lutetium indium tin oxide (Lu2InSn3O6) [C2/m, #12], under biaxial strain of -1% in the (010) plane | HSEsol+SOC | density of states within about 0.4 eV of the Fermi level 0.111 states/eV per atom | energy relative to the unstrained cell 2.383 meV/atom | mean in-plane stress, positive in tension -2.448 GPa
tungsten tin oxide (WSnO4) [Cmmm, #65] | optB88-vdW | density of states within about 0.4 eV of the Fermi level 0.487 states/eV per atom
Pt2SSe3 [P-3m1, #164] | LDA (remark: doubtful: it relaxed to a cell whose proportions differ from the given one's by over 8%) | density of states within about 0.4 eV of the Fermi level 0.269 states/eV per atom
intermetallic NiAu4 [I4/m, #87] | WC (remark: doubtful: the average over energy may be far from the value at the Fermi level itself, and can even change the other way) | density of states within about 0.4 eV of the Fermi level 0.774 states/eV per atom
intermetallic Hf6ZrTiPd4 [I4mm, #107] | PBEsol | density of states within about 0.4 eV of the Fermi level 0.681 states/eV per atom | shear modulus (Hill average) 57.99 GPa | Young's modulus (Hill average) 153.6 GPa | highest zone-centre vibration of the computed cell 227.6 cm⁻¹ | energy of mixing from Hf3TiPd2 and Hf3ZrPd2 in the P4mm structure 6.370 meV/atom | Poisson's ratio (Hill average) 0.324
Ce4Mn4Si3Ge [I4mm, #107] | HSE06 | density of states within about 0.4 eV of the Fermi level 0.718 states/eV per atom | energy of mixing from CeMnSi and CeMnGe in the P4/nmm structure 1.353 meV/atom
molybdenum germanide (Mo2Ge) [I4/mcm, #140] | r²SCAN | density of states within about 0.4 eV of the Fermi level 0.783 states/eV per atom | highest zone-centre vibration of the computed cell 334.2 cm⁻¹
Pd2Ni2GeSi [P4mm, #99] | r2SCAN+rVV10 | density of states within about 0.4 eV of the Fermi level 0.190 states/eV per atom
cobalt nickel telluride (CoNiTe4) [P2/m, #10] | BEEF-vdW | density of states within about 0.4 eV of the Fermi level 0.519 states/eV per atom
barium silver oxide (BaAgO2) [P4/mmm, #123] | LDA | density of states within about 0.4 eV of the Fermi level 0.214 states/eV per atom
titanium indium gallium nitride (Ti6InGaN2) [Fm-3m, #225] | optB88-vdW | density of states within about 0.4 eV of the Fermi level 1.139 states/eV per atom
intermetallic Al2CoRh3Ni2 [Fmmm, #69] | PBEsol | density of states within about 0.4 eV of the Fermi level 1.055 states/eV per atom | spin polarisation near the Fermi level -25.46 % | shear modulus (Hill average) 92.92 GPa | Young's modulus (Hill average) 244.0 GPa | highest zone-centre vibration of the computed cell 381.3 cm⁻¹ | largest spin moment on one atom 1.300 μB
zirconium sulfide (Zr2S) [Cmcm, #63] | optB88-vdW | density of states within about 0.4 eV of the Fermi level 0.575 states/eV per atom
intermetallic PdAlSn [F-43m, #216] | HSE03 | density of states within about 0.4 eV of the Fermi level 0.283 states/eV per atom
intermetallic ZnPdCu2 [P4/mmm, #123] | PBEsol | density of states within about 0.4 eV of the Fermi level 0.230 states/eV per atom | highest zone-centre vibration of the computed cell 252.6 cm⁻¹
intermetallic LaPt5 [Cmmm, #65] | N12 | density of states within about 0.4 eV of the Fermi level 0.688 states/eV per atom
Hf5VPd4 [Cmmm] | PBEsol | density of states within about 0.4 eV of the Fermi level 0.855 states/eV per atom | spin polarisation near the Fermi level -6.70 % | shear modulus (Hill average) 56.65 GPa | Young's modulus (Hill average) 149.8 GPa | highest zone-centre vibration of the computed cell 206.6 cm⁻¹ | largest spin moment on one atom 1.587 μB
platinum tin palladium selenide (Pt2SnPdSe8) [P-1, #2] | optPBE-vdW | density of states within about 0.4 eV of the Fermi level 0.250 states/eV per atom | energy of mixing from PtPdSe4 and PtSnSe4 in the C2/m structure 2.819 meV/atom
Fe2Co4NiPtB4 [Amm2] | rMS-RPBEl | density of states within about 0.4 eV of the Fermi level 0.542 states/eV per atom | spin polarisation near the Fermi level -48.71 % | largest spin moment on one atom 2.612 μB
LaNiO2 [P4/mmm] | r2SCAN+rVV10 | density of states within about 0.4 eV of the Fermi level 0.133 states/eV per atom | spin polarisation near the Fermi level 45.72 % | largest spin moment on one atom 0.922 μB
intermetallic Sc3HfCu2 [P4/mmm, #123] | r²SCAN | density of states within about 0.4 eV of the Fermi level 0.904 states/eV per atom
La4PSbBi2 [P2/m] | PBEsol | density of states within about 0.4 eV of the Fermi level 0.259 states/eV per atom
intermetallic W2Cr3Mo [Amm2, #38] | PBEsol | density of states within about 0.4 eV of the Fermi level 0.720 states/eV per atom | shear modulus (Hill average) 127.1 GPa | Young's modulus (Hill average) 332.4 GPa | highest zone-centre vibration of the computed cell 321.3 cm⁻¹ | energy of mixing from WCr2 and WMo2 in the I4/mmm structure 33.72 meV/atom | Poisson's ratio (Hill average) 0.308
GaB2N2P [P3m1, #156], lattice parameters set to AlB2N2P values | vdW-DF3-opt2 (remark: doubtful) | density of states within about 0.4 eV of the Fermi level 0.114 states/eV per atom